With PBE+D3(BJ), we obtain for GeC3 (space group No. 187) a calculated band gap of 0.0 eV.